| crystal | space group | case | method | remark | result |
|---|---|---|---|---|---|
| Hf3Ti2In | - | (010) film, about 13 Å thick ({110} on the underlying tetragonal axes), with Mn for the outermost Ti | r²SCAN | - | DOS within ~0.2 eV of EF 0.743 states/eV per atom; DOS spin polarization near EF -10.29 %; max. atomic spin moment ms 4.101 Bohr magnetons |
| CrB-type nickel monoboride | - | substitutional germanium on the nickel site (GeNi), 1 of 12 replaced | GGA-PBEsol | - | DOS within ~0.4 eV of EF 0.424 states/eV per atom |
| monoclinic Co₅Ni₄Rh₂Ru | Cm | - | r2SCAN+rVV10 | - | total magnetic moment per atom 1.29 μ_B/atom |
| ThCr2Si2-type ErFe₂Ge₂ | - | - | GGA-PBEsol | - | DOS within ~0.2 eV of EF 2.226 states/eV per atom; DOS spin polarization near EF -80.21 %; max. atomic spin moment ms 2.554 Bohr magnetons |
| ScNiAl2 | Cmcm | (001) surface, 10.0 Å film | r²SCAN | - | surface energy per unit area 2.08 J/m² |
| trigonal Ba₃Hf₂O₉Sc | P-3m1 | neutral nitrogen at an interstitial site (Nᵢ), 30-site supercell, all Δμ = 0 relative to the elemental phases | MACE-MPA-0 (machine-learned potential) | - | E_f 1.98 eV |
| La4Pt3Zn | Pmm2 | neutral Pt vacancy (site 1 of 3), 32-atom cell, from the pure elements | HSE | doubtful: it includes the strain energy of another functional's geometry | E_f 2.45 eV |
| NbW6Mo5 | Immm | - | BEEF-vdW | - | DOS within ~0.4 eV of EF 0.500 states/eV per atom |
| Zr3CoAl3Sn2 | P31m | neutral Al vacancy, 27-atom cell, from the pure elements | GGA-PBEsol | - | E_f 1.95 eV |
| RuZnSn4 | I4/mcm | - | r²SCAN | - | cell parameter a 6.775 Å; c 10.95 Å |
| tetragonal H₄NpY | P4/mmm | - | r²SCAN | doubtful: the cells may be in different spin or electronic states, so their differences needn't come from the stated change | total magnetic moment per atom 0.68 μ_B/atom |
| Hf4InC2Sb | P-6m2 | (11-20) surface, 8.3 Å film | GGA-PBEsol | doubtful | DOS within ~0.2 eV of EF 0.538 states/eV per atom |
| rhombohedral IrRu₄ | R-3m | (10-11) face, film 6.9 angstroms in thickness | DFT-LDA | - | DOS within ~0.2 eV of EF 1.327 states/eV per atom |
| trigonal Cl₆PuRb₂ | P-3m1 | (10-10) face, film 6.3 angstroms in thickness | HLE16 | - | IP 7.51 eV |
| CdCl2 | R-3m | sheet, 5 layers | DFT-LDA | - | IP 7.80 eV |
| trigonal Al₃FeLa₃Si₂ | P31m | substitutional germanium on the silicon site (GeSi), 1 of 6 replaced | DFT-LDA | - | DOS within ~0.4 eV of EF 0.565 states/eV per atom |
| monoclinic gallium(III) sulfide | Cc | - | HSE03 | - | 50th-percentile optical transition energy 6.971 eV |
| tetragonal Fe₂GeLa₂Si | P4mm | substitutional gallium on the silicon site (GaSi), 1 of 4 replaced | HSE | - | DOS within ~0.4 eV of EF 0.651 states/eV per atom |
| Mg5Sc3 | Cmmm | Nb substituting for Sc (14-fold site), 1 in 12 | PBEsol+DMFT | - | largest screened d-shell local moment in the paramagnetic phase 0.463 Bohr magnetons; instantaneous d-shell moment (maximum over sites) 2.017 Bohr magnetons |
| monoclinic O₈SSeTe₂ | Cm | - | HSE | - | ΔHf -0.96 eV/atom |
| tetragonal Cd₂HgMgTe₄ | I-4 | - | MACE-MPA-0+D3(BJ) (machine-learned potential) | - | V/N 34.7 Å³ per atom |
| cubic Ga₂NSc₆ | Fm-3m | (111) face, film 20.1 angstroms in thickness | HSE | - | DOS within ~0.2 eV of EF 0.686 states/eV per atom |
| monoclinic C₃HfTi₅ | C2/m | substitutional scandium on the hafnium site (ScHf), 1 of 4 replaced | r²SCAN | - | cell parameter a 9.708 Å; lattice parameter b 7.069 Å; c 7.973 Å; mean dopant-site bond length (CN = 3) 2.210 Å; relative change in mean atomic volume 0.038 % |
| monoclinic HfS₄Se₂Sn₂ | C2/m | nanosheet, thickness of 2 layers | HSE06+D3(BJ) | - | me* 0.61 m₀ |
| CaYIr | F-43m | (110) surface, 11.9 Å film | N12-SX | - | calculated energy band gap 0.00 eV |
| Al₂CoNi₂ | - | (001)-oriented film, thickness: approx. 7 Å, indexing: ordered cell | BLYP | - | DOS within ~0.2 eV of EF 0.685 states/eV per atom |
| trigonal Br₆Li₂Pd | P-31m | nanosheet, 1L | r2SCAN+D3(BJ) | - | ΔHf -1.09 eV/atom |
| rhombohedral GaInO₆Sc₂ | R-3 | - | r²SCAN | doubtful | orientationally averaged effective hole mass (harmonic average) 2.418 m₀ |
| trigonal Cd₃Mg₂S₆Zn | P3m1 | - | r²SCAN | - | calculated largest spacing between adjacent energy levels near the Fermi level 2.167 eV; calculated electronic gap between occupied and empty levels 2.167 eV |
| tetragonal HgSe₂Zn | I-42d | substitutional bismuth on the mercury site (BiHg), 1 of 10 replaced | PET-OMat-S (machine-learned potential) | - | substitution energy 0.48 eV |
| TiNbAl2 | I-4m2 | Ga substituting for Al (site 1 of 2), 1 in 18 | PET-OMat-S (machine-learned potential) | - | substitution energy -0.04 eV |
| hexagonal La₃Mg₃PdPt₂ | P-62m | (10-10) face, film 19.8 angstroms in thickness | r²SCAN | - | surface energy per unit area 1.05 J/m² |